Calculated properties

cleavage of the Ga–P bond by H3PO4 in water for the GaCl2(H2O)-PH2 cluster model of GaP, 3 further explicit waters, etchant at 1 mol/L, a path on which the metal first binds the new group
functional: ωB97M-V/C-PCM//B3LYP-D4
remark: this method missed its lab check; in ωB97M-V/SMD it lies below a neighboring minimum, so is no barrier from that side; includes the metal's uptake of water; the metal may hold too few waters
Gibbs energy ΔG of the Ga–P bond-breaking transition state TS3 at 25 °C referenced to infinitely separated reactants: -11.0 kJ/mol

gas-phase protolysis Cu(iPr-amd) + (CH3)3CNH2 → Cu((CH3)3CNH) + HiPr-amd, HiPr-amd: N,N'-diisopropylacetamidine, iPr-amd: N,N'-diisopropylacetamidinate
functional: r²SCAN-D4//ωB97X-D3(BJ)
remark: the same calculation in ωB97M-V missed its lab check on transition metals' reaction enthalpies
ΔH of reaction at 298 K: 58.8 kJ/mol

fluorine-on-oxygen substitutional defect in amorphous indium-gallium-zinc oxide (In:Ga:Zn molar ratio of 1:3:6), mean over 4 sites with 3 Zn around the defect's anion
functional: HSE06
remark: a learned potential made the glass; not checked against measurements; a lower hop is often missed; one hop doesn't show how mobile it is
minimum Ea for a single F hop (q = +1): 1.52 eV

c-silicon, substitutional In dopant neighboring an O interstitial, net spin 1 μB at charge 0 and 0 μB at charge -1
functional: HISS + one-dimensional multiphonon theory with HSE06 coupling
remark: the pair isn't bound at some charges; one vibration describes it poorly; from an extrapolated curve; near or past the s-wave limit, so it only shows fast capture; such values missed their lab check badly, and real capture can be far faster
hole capture cross section by direct multiphonon emission at 300 K for the defect in charge state -1: 3.5e-14 cm²

HZO (HfZrO4) (space group Pc), Sb substituting for Hf, net spin 1 μB at charge 0 and 0 μB at charge -1
functional: DD-r²SCAN
remark: one charge is never the lowest (negative U); such values missed their lab check
classical (Franck-Condon) emission energy for radiative electron capture at charge 0: 1.74 eV
vertical absorption energy for exciting an electron from the defect at charge -1 to the conduction band: 4.19 eV

amorphous Ga2O3, Ga atom (bonded to 5 O; 3.39 Å from the defect) at interstitial H (charge -1; as a hydroxyl; nearest metals Ga at 2.3 Å, Ga at 2.5 Å, Ga at 2.7 Å, Ga at 2.8 Å and Ga at 3.0 Å)
functional: LAK on r²SCAN geometries
remark: such values missed their lab check; a learned potential made the glass; metals trap two of the electrons; includes a lasting rearrangement of the glass
C_Q (e²qQ/h) of ⁷¹Ga: 17.4 MHz

gaseous YHCl2, name: dichlorohydridoyttrium
functional: binary-encounter-Bethe (BEB) theory on G0W0 levels//ωB97X-D3(BJ)
remark: not checked against measurements
total electron-impact ionization cross section at 100 eV: 11.4 Å²
total electron-impact ionization cross section at 200 eV: 8.71 Å²
total electron-impact ionization cross section at 500 eV: 4.95 Å²
total electron-impact ionization cross section at 1000 eV: 2.96 Å²

amorphous In-Ga-Zn-O (In:Ga:Zn = 1:4:1), O atom (bonded to 3 Ga; 3.67 Å from the defect) at an O vacancy holding one H (charge +1; as H on metal; the missing O was bonded to 1 In, 1 Ga and 2 Zn; nearest metals Zn at 1.9 Å, Zn at 1.9 Å, In at 2.2 Å, Ga at 2.5 Å and Ga at 3.6 Å)
functional: r2SCAN
remark: such values missed their lab check; a learned potential made the glass
¹⁷O quadrupole coupling constant (C_Q): 5.81 MHz
EFG tensor asymmetry: 0.67

c-boron nitride, Ni interstitial, in the lowest form on its migration path
functional: r2SCAN
remark: a rival form or path lies close; not checked against measurements
one third of the trace of the isotropic elastic dipole tensor, Tr(P)/3, in the +2 charge state with the Fermi energy at the valence-band edge (positive if the defect expands the lattice): 35.2 eV

cubic gallium antimonide (GaSb) (space group F-43m), interstitial Zn at the core of the 30° Shockley partial dislocation with Ga core atoms, Burgers vector 1/6⟨112⟩, line along ⟨110⟩, glide plane (111), core structure: glide set, with its core atoms paired along the line, one defect per 17.3 Å of line
functional: r2SCAN
Zn nearest-neighbour distance at the dislocation core (q = 0): 2.61 Å
Löwdin Q(Zn), core site, charge state 0: 1.17 e
distance of the lowest-energy site from the dislocation core centre, charge state 0: 3.5 Å
excess Voronoi cell volume in the defect-free core at its preferred segregation site (charge state 0): 3.2 %

the aqueous cleavage of the B-O bond of B(OH)2-OSi(OH)3 (a cluster model of borosilicate glass) by HF2⁻, 2 further explicit waters, etchant at 1 mol/L, associative path
functional: PBE0-D3(BJ)/SMD//B3LYP-D4
remark: this method missed its lab check; the change with temperature is unreliable
common logarithm of the transition-state theory (TST) rate per bond per second in 1 molar etchant at 80 °C: 4.6

boron volume diffusion in crystalline fcc iridium
functional: r2SCAN
remark: this method missed its lab check
energy barrier for interstitial B migration: 2.40 eV

alpha-cristobalite SiO2 (101) surface carrying 4.9 × 10¹⁴ single silanols/cm², band of the antisymmetric N-C stretch of CH2 bonded to C and N (mixed with the rock of CH3 bonded to C; one mode per cell) at the reacting site after the step O-H* + SiMe3(NEt2) → O-SiMe2(NEt2)* + CH4, 1.6 nm² cell
functional: r²SCAN+rVV10
remark: not checked against measurements; the product may have lower forms
integrated IR absorption intensity per cell, polarised along the surface normal: 1.0 km/mol

Mn at the Σ11 (113)[1-10] symmetric tilt grain boundary in bcc Mo, 1.01 solute atoms per nm²
functional: RPBE
remark: the same calculation in r2SCAN missed its lab check
impurity segregation energy at its preferred segregation site, relative to its preferred site in bulk molybdenum (negative if bound): -0.89 eV

interstitial Rh atom in organosilicate glass (SiCOH) with 25% CH2 bridges, charge +2, Fermi level at mid-gap, mean over cells' lowest sites
functional: r2SCAN
remark: not checked against measurements; the glass is a bond-switching model
solution energy referenced to bulk Rh: 7.00 eV
solution energy relative to an isolated Rh atom: 1.59 eV

pristine Al(111), surface Al atom (bonded to 6 Al, and to Cl of the adsorbate; 0.4 Å above the adsorbate-free surface's top heavy atom; one of 2 alike) beside reacted Cl2 (split into 2 × Cl (on Al)), coverage 0.91 per nm²
functional: r²SCAN on r²SCAN+rVV10 geometries
remark: other products may be lower
Bader charge on Al in the ground state: 0.85 e
Al Bader charge (core-hole state, incl. hole charge): -0.36 e

acidic Si–O hydrolysis (cluster: Si(OH)F2-OSiH3, model for: SiO2, etchant: aq. H3O⁺), 4 further explicit waters, etchant at 1 mol/L, associative path
functional: LC-ωPBE-D3(BJ)/SMD//B3LYP-D4
remark: this method missed its lab check; in ωB97M-V/SMD it lies below a neighboring minimum, so is no barrier from that side; probably too high, as the hydronium must stay beside the bond
G_rel of the 2nd TS (H transfer, 25 °C, reference: reactants at infinite separation): 48.0 kJ/mol
G_rel of the 3rd TS (H transfer, T = 25 °C, zero at separated reactants): 48.9 kJ/mol

surface-hydroxylated m-HfO2(-111) (2.3 OH_t and 2.3 OH_br per nm²), surface O atom (bonded to 3 Hf, and to Hf of the adsorbate; 1.3 Å below the adsorbate-free surface's top heavy atom) beside the adsorbed product of the step O-Hf(NMe2)3* + O → O-Hf(NMe2)2(NMeCH2)* + OH (earlier: Hf(NMe2)4 binds at O-H and loses NMe2 as HNMe2), coverage 0.76 per nm²
functional: r²SCAN on r²SCAN+rVV10 geometries
remark: the product may have lower forms
Bader charge on O in the ground state: -1.37 e
O Bader charge (core-hole state, incl. hole charge): -0.84 e

hexagonal ruthenium (Ru) (space group P6_3/mmc), in shear on (10-11) along [-12-10], other stresses relaxed
functional: r2SCAN
remark: past the first instability in r2SCAN
smallest ruthenium–ruthenium separation at maximum stress between atoms that were neighbours at zero strain: 2.55 Å
length of the longest original Ru–Ru bond at the stress maximum: 2.97 Å

cubic diamond (carbon), substitutional Hg dopant, charge -1, spin 1/2, about C3v symmetry, nucleus: C with 4 C at 1.52 to 1.55 Å, 5.39 Å from the atom with the most spin, mean of 3 alike
functional: HSE06
principal ¹³C hyperfine coupling constant of smallest magnitude: 11.3 MHz
intermediate-magnitude principal value of the ¹³C hyperfine tensor: 11.5 MHz
largest-magnitude principal value of the ¹³C hyperfine tensor: 15.9 MHz
core-polarization contribution to the ¹³C isotropic hyperfine coupling constant: -1.23 MHz

reaction Ir(C2H4)2(Cp)* → Ir(cyclo[CCHCHCHCH])(C2H4)2* + H* on Si-terminated IrSi(011) (axes b < a < c)
functional: harmonic transition-state theory on RPBE//rev-vdW-DF2
remark: an adsorbate's ring lies on the surface, and has nearly left its metal; the barrier may be far too high, as the path may not begin at the reactant's lowest pose
common logarithm of the rate constant of the back reaction in s⁻¹ per site, at 300 °C and unit coverages: -2.7

Ti substituting for Cu at the Σ5 (310)[001] symmetric tilt grain boundary in θ-CuAl2, 1.1 solute atoms per nm²
functional: RPBE
remark: not checked against measurements; may include another fault beside the boundary; a lower, rearranged form isn't counted
E_seg at the most stable site vs. the same site type in bulk CuAl2 (negative if bound): -0.34 eV

reaction Ni(iPr-dad)2* → Ni(iPr-dad)* + iPr-dad* on Al-terminated Ni2Al3(10-11), iPr-dad: 1,4-diisopropyl-1,4-diazabutadiene
functional: harmonic transition-state theory on optB88-vdW//rev-vdW-DF2
remark: the same calculation in rev-vdW-DF2 missed its lab check on barriers; the path may rise further; only an estimate, as no saddle converged
lg(k_fwd/s⁻¹) at 200 °C: 0.8
lg(k_fwd/s⁻¹) at 300 °C: 2.8
lg(k_fwd/s⁻¹) at 400 °C: 4.2
log10 of the reactive sticking coefficient at 300 °C: 0.0

HfSiO4 (space group I41/amd), B on Si's site next to Y on Hf's site, in its lowest form at each charge
functional: HSE06
remark: not checked against measurements
relaxation volume ΔV_rel of the -1 charge state, Fermi energy at the valence band edge: 2.8 Å3
Ω_rel for q = -1 with EF at the conduction-band minimum: -1.2 Å3